Simulation summary

Task: estimate the r²SCAN result for Bi2SiO5 (space group No. 39).
Answer: effective mass of electrons 0.48 m0

Experimentally, CuI (F-43m) has an electron mass of 0.33 m_e (weighted average over directions).
Q: What does r2SCAN+rVV10 give for γ-CuI (space group F-43m)?
A: The effective mass of electrons is 0.19 m0.

Q: What does r²SCAN give for CrS (space group No. 131)?
A: The effective mass of electrons is 0.63 m0.

Q: What does r2SCAN+rVV10 give for Ge2TeSe (space group No. 160)?
A: The effective mass of electrons is 0.21 m0.

Q: What does r2SCAN+rVV10 give for Cd3(BO3)2 (space group No. 167)?
A: The effective mass of electrons is 0.35 m0.

Q: What does r2SCAN+D4 give for BiI2Cl (space group No. 12)?
A: The effective mass of electrons is 0.39 m0.

Task: estimate the r2SCAN+rVV10 result for GaGeSe (space group No. 186).
Answer: effective mass of electrons 0.12 m0

Q: What does r²SCAN give for HgWO4 (space group No. 13)?
A: The effective mass of electrons is 1.07 m0.

Task: estimate the r²SCAN result for LaCuS2 (space group No. 14).
Answer: effective mass of electrons 0.71 m0

Q: What does r2SCAN+rVV10 give for BaTiS3 (space group P63mc)?
A: The effective mass of electrons is 0.68 m0.

Q: What does r²SCAN give for NaYTe2 (space group No. 166)?
A: The effective mass of electrons is 0.50 m0.

Task: estimate the r2SCAN+rVV10 result for orthorhombic SnWO4.
Answer: effective mass of electrons 1.87 m0

Q: What does r2SCAN+D4 give for PtS (space group No. 84)?
A: The effective mass of electrons is 0.66 m0.

Q: What does r2SCAN+U give for NiMnIn2O6 (space group R3)?
A: The effective mass of electrons is 1.41 m0.

In experiments on ZnTe (F-43m), the electron mass is 0.12 m_e (average weighted mass).
Task: estimate the r²SCAN result for cubic ZnTe.
Answer: effective mass of electrons 0.12 m0

Task: estimate the r²SCAN result for PbGeO3 (space group No. 148).
Answer: effective mass of electrons 0.91 m0

Task: estimate the r²SCAN result for BaCaSn2O6 (space group No. 26).
Answer: effective mass of electrons 0.37 m0

Q: What does r²SCAN give for CaGaBr3 (space group No. 161)?
A: The effective mass of electrons is 2.40 m0.

Task: estimate the r2SCAN+rVV10 result for cubic K2Sn2O3.
Answer: effective mass of electrons 0.91 m0

Task: estimate the r2SCAN+rVV10 result for Tl4SeCl2 (space group I-42d).
Answer: effective mass of electrons 0.33 m0

Task: estimate the r2SCAN+rVV10 result for Cd3In2Te5Cl2 (space group No. 51).
Answer: effective mass of electrons 0.18 m0

Q: What does r²SCAN give for RbNaPb2O3 (space group No. 155)?
A: The effective mass of electrons is 0.59 m0.

Task: estimate the r2SCAN+rVV10 result for β-TlInS2.
Answer: effective mass of electrons 0.28 m0

Task: estimate the r2SCAN+rVV10 result for In2ZrCl6 (space group No. 162).
Answer: effective mass of electrons 5.59 m0

Q: What does r2SCAN+rVV10 give for Na2CuP (space group No. 63)?
A: The effective mass of electrons is 0.27 m0.

Q: What does r2SCAN+rVV10 give for CsTlGe2I6 (space group R3)?
A: The effective mass of electrons is 0.40 m0.

Task: estimate the r²SCAN result for K2ZrTeO6 (space group No. 225).
Answer: effective mass of electrons 0.42 m0

Q: What does r²SCAN give for calcite-type AlBO3 (space group No. 167)?
A: The effective mass of electrons is 1.04 m0.

Task: estimate the r²SCAN result for PbLa2S4 (space group I-42d).
Answer: effective mass of electrons 0.68 m0

Q: What does r2SCAN+D4 give for MoO3 (space group No. 8)?
A: The effective mass of electrons is 0.85 m0.

Task: estimate the r2SCAN+rVV10 result for NaCrTe2 (space group No. 164).
Answer: effective mass of electrons 0.91 m0

Task: estimate the r2SCAN+rVV10 result for Ca2PCl (space group No. 166).
Answer: effective mass of electrons 0.48 m0